Compound  Symmetry  System  Method  Density of states within about 0.4 eV of the Fermi level [states/eV per atom]
Al$_3$Ca$_2$Rh  R$\bar{3}$m, no. 166  lanthanum dopant on a calcium site, on 1 of 8 sublattice sites  BEEF-vdW  0.535